{"compound": "reduced-density amorphous InGaZnO₄ (ρ = 5.53 g cm⁻³)", "system": "In atom (with a share of the trapped electrons; neighbours O at 2.17, 2.20, 2.25, 2.31 and 2.39 Å; nearest metal In at 3.14 Å; 1.89 Å from the defect) at an O vacancy (charge 0; the missing O was bonded to 2 In and 1 Zn; nearest metals In at 1.6 Å, In at 1.9 Å, Zn at 3.4 Å, Zn at 3.4 Å and Zn at 3.5 Å)", "method": "r2SCAN ΔSCF", "remark": "not checked against measurements; a learned potential made the glass", "core-level In 3d binding-energy shift (relative to its element's mean in the defect-free film) [eV]": -0.02}